Simulation summary

ScBN2 (P-6m2)
functional: rev-vdW-DF2
volume per atom: 10.2 Å3/atom

Mn3Na2P2Cl2 (C2/c)
functional: GGA-PBEsol
volume per atom: 17.8 Å3/atom